DFT results

| Crystal | System | Functional | Remark | NQCC C_Q for ¹⁷O [MHz] |
|---|---|---|---|---|
| amorphous InGaZnO4 | O atom (bonded to 2 In, 1 Ga and 1 Zn; 3.85 Å from the defect) at interstitial H (charge +1; as a hydroxyl; nearest metals Zn at 2.3 Å, Zn at 2.4 Å, Zn at 2.5 Å, In at 2.5 Å and In at 2.7 Å) | LAK on r²SCAN geometries | such values missed their lab check; a learned potential made the glass | -1.60 |